Calculated properties

Q: What does r²SCAN with spin-orbit coupling, by independent particles and with the shift to HSE06's gap, at 1550 nm give for Tc3GaAl2Si3 [Pmmn] (gap: HSE06, wavelength: 1550, thickness: 500)?
A: The SOC-included sub-direct-gap refractive index at 1550 nm is 4.05 and the refractive-index anisotropy Δn at 1550 nm (when below the direct energy gap, including spin-orbit effects) is 0.292.